{"compound": "HfZrO4", "space_group": "Pc", "system": "Ga on Hf's site next to Si on Hf's site, polar orthorhombic phase, Hf and Zr in alternate (001) planes, charge 0, spin 1/2, about C1 symmetry, nucleus: O with 1 Ga at 1.89 Å, 1 Zr at 2.15 Å and 1 Hf at 2.22 Å, 2.99 Å from the atom with the most spin", "method": "DD-PBE0 on HSE06 geometries", "remark": "a lower, rearranged state exists", "isotropic hyperfine parameter a for ¹⁷O [MHz]": -3.14, "¹⁷O anisotropic hfi parameter (A∥ − a)/2 [MHz]": -3.14, "¹⁷O nuclear quadrupole coupling e²Qq/h [MHz]": -4.00, "N↑ − N↓ in the atom's Voronoi cell [electrons]": 0.017}
{"compound": "alpha-alumina", "space_group": "R-3c", "system": "Zn_Al-Y_Al, charge 0, spin 1/2, about C1 symmetry, nucleus: O with 2 Al at 1.83 to 1.90 Å, 1 Zn at 2.05 Å and 1 Y at 2.10 Å, 2.3 Å from the atom with the most spin", "method": "DD-PBE0 on HSE06 geometries", "isotropic hyperfine parameter a for ¹⁷O [MHz]": -44.7, "¹⁷O anisotropic hfi parameter (A∥ − a)/2 [MHz]": -27.9, "¹⁷O nuclear quadrupole coupling e²Qq/h [MHz]": 3.36, "N↑ − N↓ in the atom's Voronoi cell [electrons]": 0.161}
{"compound": "m-zirconia", "system": "Ge_Zr-F_O, charge 0, spin 1/2, on the O site with 3 Zr at a mean 2.09 Å, about C1 symmetry, nucleus: O with 1 Ge at 1.92 Å and 2 Zr at 2.09 to 2.11 Å, 1.92 Å from the atom with the most spin", "method": "r²SCAN on HSE06 geometries", "remark": "this charge is never the stable one; in a test radical the isotropic part was over 25% off the all-electron value", "isotropic hyperfine parameter a for ¹⁷O [MHz]": -38.3, "¹⁷O anisotropic hfi parameter (A∥ − a)/2 [MHz]": -12.9}
{"compound": "monoclinic hafnium oxide", "system": "La_Hf-La_Hf, charge -1, spin 1/2, about C1 symmetry, nucleus: O with 3 Hf at 2.06 to 2.13 Å, 2.51 Å from the atom with the most spin", "method": "PBEsol on HSE06 geometries", "remark": "this charge is never the stable one", "isotropic hyperfine parameter a for ¹⁷O [MHz]": -12.5, "¹⁷O anisotropic hfi parameter (A∥ − a)/2 [MHz]": -17.1, "N↑ − N↓ in the atom's Voronoi cell [electrons]": 0.109}
{"compound": "beta-gallium oxide", "system": "Zn_Ga-In_Ga, charge 0, spin 1/2, on the Ga site with 4 O at a mean 1.84 Å and the Ga site with 6 O at a mean 2.00 Å, about Cs symmetry, nucleus: O with 2 Ga at 1.80 to 1.88 Å and 1 Zn at 1.88 Å, 2.98 Å from the atom with the most spin, mean of 2 alike", "method": "DD-PBE0 on HSE06 geometries", "isotropic hyperfine parameter a for ¹⁷O [MHz]": -2.61, "¹⁷O anisotropic hfi parameter (A∥ − a)/2 [MHz]": -3.43, "¹⁷O nuclear quadrupole coupling e²Qq/h [MHz]": 6.20, "N↑ − N↓ in the atom's Voronoi cell [electrons]": 0.017}
{"compound": "hexagonal lanthanum oxide", "space_group": "P-3m1", "system": "Ge_La, charge -2, spin 1/2, about C1 symmetry, nucleus: O with 1 Ge at 1.98 Å and 5 La at 2.61 to 2.97 Å, 1.98 Å from the atom with the most spin", "method": "HSE06", "remark": "this charge is never the stable one", "isotropic hyperfine parameter a for ¹⁷O [MHz]": -5.42, "¹⁷O anisotropic hfi parameter (A∥ − a)/2 [MHz]": -7.16, "¹⁷O nuclear quadrupole coupling e²Qq/h [MHz]": -3.28, "asymmetry parameter of the electric-field-gradient (EFG) tensor": 0.21, "N↑ − N↓ in the atom's Voronoi cell [electrons]": 0.057, "Ns↑ − Ns↓ in the atom's PAW sphere [electrons]": 0.001}
{"compound": "MgO", "space_group": "Fm-3m", "system": "Co on Mg's site, charge -1, spin 1, about Oh symmetry, nucleus: O with 5 Mg at 2.01 to 2.08 Å and 1 Co at 2.21 Å, 2.21 Å from the atom with the most spin, mean of 6 alike", "method": "PBEsol on HSE06 geometries", "isotropic hyperfine parameter a for ¹⁷O [MHz]": -17.2, "¹⁷O anisotropic hfi parameter (A∥ − a)/2 [MHz]": -3.10, "¹⁷O nuclear quadrupole coupling e²Qq/h [MHz]": -0.85, "N↑ − N↓ in the atom's Voronoi cell [electrons]": 0.025}
{"compound": "tetragonal SrTiO3", "space_group": "I4/mcm", "system": "Mg on Ti's site next to a vacancy of O, charge +1, spin 1/2, on the O site with 4 Sr and 2 Ti at a mean 2.49 Å, about C1 symmetry, nucleus: O with 2 Ti at 1.90 to 2.05 Å and 2 Sr at 2.62 to 2.68 Å, 2.85 Å from the atom with the most spin", "method": "r²SCAN on HSE06 geometries", "remark": "this charge is never the stable one; some of the distortion may be the host's own; in a test radical the isotropic part was over 25% off the all-electron value", "isotropic hyperfine parameter a for ¹⁷O [MHz]": -7.18, "¹⁷O anisotropic hfi parameter (A∥ − a)/2 [MHz]": -6.99}
{"compound": "zircon (ZrSiO4)", "system": "V_Si-V_O, charge -3, spin 1/2, about Cs symmetry, nucleus: O with 1 Si at 1.62 Å and 2 Zr at 2.15 to 2.25 Å, 2.15 Å from the atom with the most spin", "method": "r²SCAN on HSE06 geometries", "remark": "in a test radical the isotropic part was over 25% off the all-electron value", "isotropic hyperfine parameter a for ¹⁷O [MHz]": -34.9, "¹⁷O anisotropic hfi parameter (A∥ − a)/2 [MHz]": -1.72}
{"compound": "bixbyite In2O3", "space_group": "Ia-3", "system": "Co on In's site, charge -1, spin 3/2, on the In site with 6 O at a mean 2.19 Å, about C2 symmetry, nucleus: O with 3 In at 2.11 to 2.16 Å and 1 Co at 2.24 Å, 2.24 Å from the atom with the most spin, mean of 2 alike", "method": "HSE06", "isotropic hyperfine parameter a for ¹⁷O [MHz]": -8.38, "¹⁷O anisotropic hfi parameter (A∥ − a)/2 [MHz]": -2.43, "¹⁷O nuclear quadrupole coupling e²Qq/h [MHz]": 2.74, "asymmetry parameter of the electric-field-gradient (EFG) tensor": 0.20, "N↑ − N↓ in the atom's Voronoi cell [electrons]": 0.030, "Ns↑ − Ns↓ in the atom's PAW sphere [electrons]": 0.003}
{"compound": "HfSiO4 (hafnium silicate)", "space_group": "I4_1/amd", "system": "Si_Hf-Al_Si, charge 0, spin 1/2, about C1 symmetry, nucleus: O with 1 Si at 1.63 Å and 2 Hf at 2.13 to 2.24 Å, 4.92 Å from the atom with the most spin", "method": "HSE06", "remark": "a lower, rearranged state exists", "isotropic hyperfine parameter a for ¹⁷O [MHz]": -3.46, "¹⁷O anisotropic hfi parameter (A∥ − a)/2 [MHz]": -2.95, "N↑ − N↓ in the atom's Voronoi cell [electrons]": 0.016, "Ns↑ − Ns↓ in the atom's PAW sphere [electrons]": 0.001, "site-projected net spin of p character (PAW sphere) [electrons]": 0.014}
{"compound": "wurtzite ZnO", "space_group": "P63mc", "system": "Pd on Zn's site, charge -1, spin 1/2, about Cs symmetry, nucleus: O with 4 Zn at 1.98 to 1.99 Å, 3.09 Å from the atom with the most spin", "method": "r²SCAN on HSE06 geometries", "remark": "in a test radical the isotropic part was over 25% off the all-electron value", "isotropic hyperfine parameter a for ¹⁷O [MHz]": -26.0, "¹⁷O anisotropic hfi parameter (A∥ − a)/2 [MHz]": -3.65}